First-principles data

* an In vacancy near the interface of Al2O3 on In0.5Ga0.5As(110), 2.6 Å into the In0.5Ga0.5As from interface 2, the lower (110) face of In0.5Ga0.5As against Al2O3, at a site bonded to 4 As: TASK (remark: one site in one model; one charge is only metastable; the defect moves or rebonds away from this site; the same calculation in HSE06 missed its lab check) (+2/+1) charge transition level above the VBM of In0.5Ga0.5As -0.52 eV